Calculated properties

Compound & System & Theory & Remark & Closest C(ads)–Al(surf) contact [angstrom] & Maximum Al–C bond distance in the adsorbate [angstrom] \\
\hline
Cl-precovered (8.2 nm⁻²), Al-terminated θ-CuAl$_2$(001) with adsorbed Al(CH$_3$)$_3$ & cell cross-section 1.46 nm^2 & rev-vdW-DF2 & the surface itself rearranges & 2.06 & 2.30 \\